DFT results

With transition-state theory on rev-vdW-DF2//r2SCAN+rVV10, we obtain for dimethylbis(methylcyclopentadienyl)hafnium adsorbed on a full inhibitor layer of acetic acid (bound by AcOH + OH* → C2H3O2* + H2O; 3.4 per nm²), less one molecule per cell, on amorphous SiO2 with 4.1 OH per nm² (1.45 nm² cell) (remark: not checked against measurements; one patch of a glass that a learned potential made; the slab has a lower form; with estimated vibrations) a Arrhenius activation energy of molecular desorption (250 °C) of 0.60 eV, a log10 of the rate constant of molecular desorption in s⁻¹ (150 °C) of 11.2 and a log10 of the rate constant of molecular desorption in s⁻¹ (250 °C) of 12.6.